DFT results

Formula; Space group; Case; Functional; Remark; Result
TiNb₂Co₄Al₅; Pm, monoclinic; -; DFT-r2SCAN; -; "N(E) within ~0.4 eV of E_F 0.704 states/eV per atom; Ti₃Co₄Al₅–Nb₃Co₄Al₅ mixing energy (Pm endmembers as reference) -7.965 meV per atom"
ilmenite-type LiTaO₃(0001) surface; -; 19.3 Å thick; MACE-MPA-0 (machine-learned potential); -; surface energy σ 0.3 J/m^2
Hg₂Sb₂Te₅; P-3m1, trigonal; neutral Hg on the Te site (next to 6 Hg), 36-atom cell, chemical potentials of the pure elements; DFT (LDA); doubtful: it includes the strain energy of another functional's geometry; formation enthalpy 0.4 eV
YAl2Ge2; P-3m1; -; AM05; -; N(E) within ~0.4 eV of E_F 0.291 states/eV per atom
TaNiAl2; I-4m2; (100) surface, 5.7 Å film; PET-OMat-S (machine-learned potential); -; surface energy σ 1.9 J/m^2
Al₅GaN₆; P31m, trigonal; -; DFT-PBE; -; "density 3.693 g/cm3; average nearest-neighbor distance 1.907 Å; unit-cell edge length a 5.442 Å; lattice constant c 5.062 Å; mean Ga–neighbor distance (4 nearest neighbors) 1.970 Å; mean Al–neighbor distance (4 nearest neighbors) 1.905 Å"
RuTeSe; Pmn2₁, orthorhombic; -; DFT-PBEsol; -; V/N 20 A^3/atom
Cd₄Hg₂SSe₅; P1, triclinic; -; DFT-PBE; -; V/N 29 A^3/atom
Fe₂Co₃Ni₃; P-4m2, tetragonal; -; DFT-PBEsol; -; "unit-cell edge length a 3.506 Å; lattice constant c 6.875 Å"
Sb₂SSeTe; R3m, rhombohedral; freestanding sheet, layer count 1; PBE+D3(BJ); -; cleavage energy E_cl 0.5 J/m^2
Ta₂MoCo(1 1 0) surface; Fm-3m, cubic; 8.8 Å thick; DFT-PBE; -; "N(E) within ~0.2 eV of E_F 0.849 states/eV per atom; electron spin polarization in an energy window around E_F 9.48 %; maximum local spin moment 0.785 μ_B"
Tl3ClBr2; P-6m2; neutral Tl interstitial, under -2.4% of biaxial strain in the (0001) plane (on the ordered crystal's own axes), 24-atom cell; DFT-PBE; doubtful; "total magnetization of the cell 0.333 μ_B; maximum local spin moment 0.027 μ_B"
MnCu₅(0 0 1) surface; P2/m, monoclinic; 19.0 Å thick; DFT-PBEsol; doubtful: it includes the strain energy of another functional's geometry; surface energy σ 1.9 J/m^2
Pb₃Sn₂Se₅; C2/m, monoclinic; -; DFT-r2SCAN; -; V/N 29 A^3/atom
NaLaZrTiO6; P2/m; -; MACE-MPA-0 (machine-learned potential); -; V/N 13 A^3/atom
CdZnSSe; Pmm2, orthorhombic; substitutional Mn on the Zn site, +0.75% biaxial strain in the (100) plane ({100} in the parent tetragonal cell), 1/8 doping; DFT-PBEsol; -; "total magnetization of the cell 5 μ_B; maximum local spin moment 3.989 μ_B"